First-principles data

Crystal	Symmetry	Theory	Remark	Formation energy [eV/atom]
Ti3MoS2Se6	Pmm2	rVV10	-	-0.92
NbIrTiAl	F-43m	DFT (PBEsol)	not the ground state	-0.44
CrFeCoSi	F-43m	BEEF-vdW	-	-0.27
Hf2TiSe5S	Cm	rev-vdW-DF2	doubtful: it includes the strain energy of another functional's geometry	-1.39
GeSiC	Cm	rev-vdW-DF2	doubtful: it includes the strain energy of another functional's geometry	0.38
HfZrTiN3	P-3m1	r2SCAN+D3(BJ)	-	-1.97
Y4CNS2	P2/m	HSE06 hybrid DFT	doubtful: it includes the strain energy of another functional's geometry	-1.79
Au2HgGeTe4	I-42m	r2SCAN meta-GGA	-	-0.07